Calculated properties

## gallium substituting for hafnium near the interface of amorphous HfO$_2$ on amorphous In$_3$GaZn$_2$O$_8$, z = 1.2 Å into a-HfO$_2$ (z = 0 at interface 2), bonding neighbors: 6 O
TASK results
remark: one site in one model; a metastable level in HSE06; the same calculation in HSE06 missed its lab check
E(0/-1) − E$_V$, with E$_V$ of amorphous In$_3$GaZn$_2$O$_8$: 0.47 eV